| Formula | System | Functional | Remark | Result |
|---|---|---|---|---|
| a shorted capacitor of tetragonal (P4mm) PbTiO3 (001) between RuO2-ended SrRuO3(001) electrodes | 9 cation planes thick, ending in PbO, cubic perovskite SrRuO3 strained to fit the film, abrupt single-domain model | r2SCAN+rVV10 | this method missed its lab check; the film is so thin that its interfaces distort its middle; includes any change in the interface's bonding | ΔΦ_B for electrons (P away from electrode − P toward electrode) 0.61 eV; Φ_n(P away from electrode) − Φ_n(P toward electrode), scaled to a thick film 1.97 eV; effective interfacial screening length 0.095 Å |
| tetragonal-phase (P4mm) KNbO₃(001) with MoO₂-terminated SrMoO₃(001) top and bottom contacts shorted together | 17 cation-containing layers, KO facing the electrodes, cubic SrMoO₃ perovskite strained into registry with the film, atomically abrupt, monodomain | TASK on r2SCAN+rVV10 geometries | the same calculation in r2SCAN+rVV10 missed its lab check; sensitive to the k-mesh; carriers spilled into the film in r2SCAN+rVV10, so barriers and fields reflect a pinned band edge, not the interface; includes any change in the interface's bonding | ΔΦ_B for electrons (P away from electrode − P toward electrode) 0.56 eV |
| W(111)/w-AlN(0001)/W(111) capacitor in short circuit | single-domain film of 8 cation layers, sharp interfaces, bcc W electrodes strained to the film lattice | PBEsol with a finer k-mesh on r2SCAN+rVV10 geometries | the same calculation in r2SCAN+rVV10 missed its lab check; includes any change in the interface's bonding | ΔΦ_B for electrons (P away from electrode − P toward electrode) 0.21 eV |
| a shorted capacitor of wurtzite AlN (0001) between Ti-ended TiB2(0001) electrodes | 8 cation planes thick, AlB2-type TiB2 strained to fit the film, abrupt single-domain model | TASK on r2SCAN+rVV10 geometries | the same calculation in r2SCAN+rVV10 missed its lab check; includes any change in the interface's bonding | ΔΦ_B for electrons (P away from electrode − P toward electrode) -2.06 eV |
| short-circuited Co(0001)/Hf₀.₅Zr₀.₅O₂(111)/Co(0001) capacitor with a polar Pca2_1 film | 6 cation layers, ordered alloy, hcp Co strained to match the film, abrupt interfaces, single domain, polarization referenced to cubic fluorite | r2SCAN+rVV10 | this method missed its lab check; includes any change in the interface's bonding | ΔΦ_B for electrons (P away from electrode − P toward electrode) 0.01 eV; Φ_n(P away from electrode) − Φ_n(P toward electrode), scaled to a thick film 0.01 eV; effective interfacial screening length 0.002 Å |
| short-circuited Ru(0001)/Hf₀.₅Zr₀.₅O₂(111)/Ru(0001) capacitor with a polar Pca2_1 film | 6 cation planes thick, ordered alloy, hcp Ru strained to fit the film, abrupt single-domain model, polarization counted from cubic fluorite, with Si in place of all the outermost cations at its top interface, at the top electrode | r2SCAN+rVV10 | this method missed its lab check; includes any change in the interface's bonding | ΔΦ_B for electrons (P away from electrode − P toward electrode) -0.63 eV; Φ_n(P away from electrode) − Φ_n(P toward electrode), scaled to a thick film -0.53 eV; effective interfacial screening length -0.073 Å |
| a shorted capacitor of tetragonal (P4mm) BaTiO3 (001) between RuO2-ended SrRuO3(001) electrodes | 17 cation planes thick, ending in BaO, cubic perovskite SrRuO3 strained to fit the film, abrupt single-domain model, with Sr in place of all the outermost cations at its top interface, at the top electrode | spin-polarized r2SCAN+rVV10 on geometries relaxed without spin | the same calculation in r2SCAN+rVV10 missed its lab check; sensitive to spin; includes any change in the interface's bonding | ΔΦ_B for electrons (P away from electrode − P toward electrode) 0.79 eV |
| wurtzite AlN(0001) sandwiched between short-circuited W-terminated WN(0001) electrodes | monodomain ferroelectric 8 cation layers thick, NiAs-type WN constrained to its in-plane lattice, abrupt interfaces | PBEsol on r2SCAN+rVV10 geometries | the same calculation in r2SCAN+rVV10 missed its lab check; includes any change in the interface's bonding | ΔΦ_B for electrons (P away from electrode − P toward electrode) -0.71 eV |
| shorted PbTiO₃-based FeCAP (P4mm phase, (001) orientation) with Pt(001) electrodes | 17 cation planes thick, ending in PbO, fcc Pt strained to fit the film, abrupt single-domain model, with Sr in place of all the outermost cations at its top interface, at the top electrode | RPBE on r2SCAN+rVV10 geometries | the same calculation in r2SCAN+rVV10 missed its lab check; carriers spilled into the film in r2SCAN+rVV10, so barriers and fields reflect a pinned band edge, not the interface; includes any change in the interface's bonding | ΔΦ_B for electrons (P away from electrode − P toward electrode) 1.68 eV |
| ferroelectric Pca2_1 Hf₀.₅Zr₀.₅O₂(001) film sandwiched between Ti-terminated TiN(111) electrodes under short-circuit conditions | cation-ordered monodomain film of 8 cation layers, rocksalt TiN electrodes strained to the film lattice, sharp interfaces, P relative to cubic fluorite | r2SCAN+rVV10 | this method missed its lab check; includes any change in the interface's bonding | ΔΦ_B for electrons (P away from electrode − P toward electrode) 0.34 eV; Φ_n(P away from electrode) − Φ_n(P toward electrode), scaled to a thick film 0.38 eV; effective interfacial screening length 0.031 Å |
| short-circuited Mo(110)/Hf₀.₅Zr₀.₅O₂(001)/Mo(110) capacitor with a polar Pca2_1 film | 8 cation planes thick, ordered alloy, bcc Mo strained to fit the film, abrupt single-domain model, polarization counted from cubic fluorite, with 1/2 F added for each outermost cation at its top interface, at the bottom electrode | PBEsol on r2SCAN+rVV10 geometries | the same calculation in r2SCAN+rVV10 missed its lab check; includes any change in the interface's bonding | ΔΦ_B for electrons (P away from electrode − P toward electrode) 0.12 eV |
| shorted TiC/BaTiO₃/TiC ferroelectric capacitor (tetragonal P4mm film, all layers (001)-oriented) | 16 cation planes thick, ending in TiO2 below and BaO above, rock-salt TiC strained to fit the film, abrupt single-domain model, at the top electrode | r2SCAN+rVV10 | this method missed its lab check; the electrode is strained by up to 8.2%; sensitive to the k-mesh; carriers spilled into the film in r2SCAN+rVV10, so barriers and fields reflect a pinned band edge, not the interface; includes any change in the interface's bonding | ΔΦ_B for electrons (P away from electrode − P toward electrode) -0.51 eV; Φ_n(P away from electrode) − Φ_n(P toward electrode), scaled to a thick film -0.56 eV; effective interfacial screening length -0.072 Å |
| short-circuited IrAl(001)/Al₀.₆₇Sc₀.₃₃N(0001)/IrAl(001) capacitor with a wurtzite film and Ir-terminated electrodes | thickness 8 cation layers, zigzag-chain ordering of the minority cation, IrAl in the CsCl structure strained to the film's in-plane lattice, single domain, abrupt interfaces | LDA on r2SCAN+rVV10 geometries | the same calculation in r2SCAN+rVV10 missed its lab check; the electrode is strained by up to 5.7%; includes any change in the interface's bonding | ΔΦ_B for electrons (P away from electrode − P toward electrode) 0.41 eV |
| a shorted capacitor of polar (Pca21) Hf0.5Zr0.5O2 (001) between W(110) electrodes | 8 cation planes thick, ordered alloy, bcc W strained to fit the film, abrupt single-domain model, polarization counted from cubic fluorite, with 1/2 O removed and 1/2 F added for each outermost cation at its top interface, at the top electrode | TASK on r2SCAN+rVV10 geometries | the same calculation in r2SCAN+rVV10 missed its lab check; includes any change in the interface's bonding | ΔΦ_B for electrons (P away from electrode − P toward electrode) -0.44 eV |
| wurtzite Al₀.₆₇Sc₀.₃₃N(0001) sandwiched between short-circuited B-terminated ZrB₂(0001) electrodes | thickness 8 cation layers, zigzag-chain ordering of the minority cation, ZrB₂ in the AlB₂ structure strained to the film's in-plane lattice, single domain, abrupt interfaces | LDA on r2SCAN+rVV10 geometries | the same calculation in r2SCAN+rVV10 missed its lab check; includes any change in the interface's bonding | ΔΦ_B for electrons (P away from electrode − P toward electrode) -0.99 eV |
| shorted ferroelectric capacitor with P4mm KNbO₃(001) meeting the terminal Ir plane of IrAl(001) at both interfaces | monodomain ferroelectric of 17 cation planes with KO terminations, CsCl-type IrAl epitaxially strained to it, atomically sharp interfaces | PBEsol on r2SCAN+rVV10 geometries | the same calculation in r2SCAN+rVV10 missed its lab check; the electrode is strained by up to 6.1%; sensitive to the k-mesh; carriers spilled into the film in r2SCAN+rVV10, so barriers and fields reflect a pinned band edge, not the interface; includes any change in the interface's bonding | ΔΦ_B for electrons (P away from electrode − P toward electrode) 0.69 eV |
| Au(111)/w-GaN(0001)/Au(111) capacitor in short circuit | 8-cation-plane slab, fcc Au epitaxially strained to the slab, atomically abrupt contacts, no domain walls | PBEsol with a finer k-mesh on r2SCAN+rVV10 geometries | the same calculation in r2SCAN+rVV10 missed its lab check; includes any change in the interface's bonding | ΔΦ_B for electrons (P away from electrode − P toward electrode) 0.74 eV |
| short-circuited NiSi₂(111)/GaN(0001)/NiSi₂(111) capacitor with a wurtzite film and Si-terminated electrodes | single-domain ferroelectric 8 cation planes thick, misfit taken up by straining fluorite-type NiSi₂, abrupt interfaces | r2SCAN+rVV10 | this method missed its lab check; carriers spilled into the film in r2SCAN+rVV10, so barriers and fields reflect a pinned band edge, not the interface; includes any change in the interface's bonding | ΔΦ_B for electrons (P away from electrode − P toward electrode) -1.15 eV; Φ_n(P away from electrode) − Φ_n(P toward electrode), scaled to a thick film -1.11 eV; effective interfacial screening length -0.037 Å |
| Pt(111)/w-Al₀.₆₇Sc₀.₃₃N(0001)/Pt(111) capacitor in short circuit | 8 cation planes thick, ordered alloy with zigzag chains of the rarer cation, fcc Pt strained to fit the film, abrupt single-domain model, with 2/3 N added for each outermost cation at its top interface, at the bottom electrode | PBEsol with a finer k-mesh on r2SCAN+rVV10 geometries | the same calculation in r2SCAN+rVV10 missed its lab check; an electrode reconstructed; includes any change in the interface's bonding | ΔΦ_B for electrons (P away from electrode − P toward electrode) -0.30 eV |
| Al(111)/w-Al₀.₆₇Sc₀.₃₃N(0001)/Al(111) capacitor in short circuit | 10 cation layers thick, ordered alloy with minority cations in zigzag chains, fcc Al strained to match the film, abrupt interfaces, single domain | PBEsol with a finer k-mesh on r2SCAN+rVV10 geometries | the same calculation in r2SCAN+rVV10 missed its lab check; an electrode reconstructed; includes any change in the interface's bonding | ΔΦ_B for electrons (P away from electrode − P toward electrode) -0.14 eV |
| short-circuited RuO₂(101)/AlN(0001)/RuO₂(101) capacitor with a wurtzite film and O-terminated electrodes | monodomain film of 8 cation layers, rutile RuO₂ electrodes strained to the film lattice | PBEsol on r2SCAN+rVV10 geometries | the same calculation in r2SCAN+rVV10 missed its lab check; an electrode reconstructed; an interface reacted; includes any change in the interface's bonding | ΔΦ_B for electrons (P away from electrode − P toward electrode) 1.23 eV |
| a shorted capacitor of wurtzite GaN (0001) between NiAl(110) electrodes | 8 cation planes thick, CsCl-type NiAl strained to fit the film, abrupt single-domain model | PBEsol with a finer k-mesh on r2SCAN+rVV10 geometries | the same calculation in r2SCAN+rVV10 missed its lab check; a band edge is near the Fermi level in r2SCAN+rVV10, so carriers may spill into the film; includes any change in the interface's bonding | ΔΦ_B for electrons (P away from electrode − P toward electrode) -0.72 eV |
| FE Hf₀.₅Zr₀.₅O₂(111) (Pca2_1) between (111)-oriented platinum plates with no voltage across them | 6 cation layers thick, ordered alloy, fcc Pt strained to match the film, abrupt interfaces, single domain, polarization relative to cubic fluorite | TASK on r2SCAN+rVV10 geometries | the same calculation in r2SCAN+rVV10 missed its lab check; an electrode reconstructed; includes any change in the interface's bonding | ΔΦ_B for electrons (P away from electrode − P toward electrode) 0.01 eV |
| short-circuited CoSi₂(111)/Al₀.₇₅Sc₀.₂₅N(0001)/CoSi₂(111) capacitor with a wurtzite film and Si-terminated electrodes | 8 cation planes thick, ordered alloy with zigzag chains of the rarer cation, fluorite-type CoSi2 strained to fit the film, abrupt single-domain model | PBEsol on r2SCAN+rVV10 geometries | the same calculation in r2SCAN+rVV10 missed its lab check; an electrode reconstructed; includes any change in the interface's bonding | ΔΦ_B for electrons (P away from electrode − P toward electrode) -0.42 eV |